First-principles data

formula & system & method & Bader charge of the P atom in the top atomic layer [e] & net atomic charge of P from Bader analysis, second layer [e] & Bader charge of the P atom in the third atomic layer [e] & P Bader charge (4th atomic layer) [e] & Bader charge of the P atom in the sixth atomic layer [e] \\
\hline
clean (110) face of GaSb & neutral P atom on Sb's site, surface cell area 1.58 nm² & r²SCAN+rVV10 & -0.80 & -0.88 & -0.86 & -0.86 & -0.86 \\